Simulation summary

Within rev-vdW-DF2, Ta(N(CH3)2)5(NH3)* ⟶ Ta(N(CH3)2)4(NH3)* + N(CH3)2* at the N-terminated ε-phase TaN(10-11) surface is found to have a TS Ta···N distance (bond cleavage) of 2.90 angstrom, a ν_imag of the transition state (magnitude, slab frozen) of 33 cm^-1, a net Bader charge of the adsorbate at the transition state of 0.04 e and a ZPVE correction to the forward barrier height of -0.01 eV.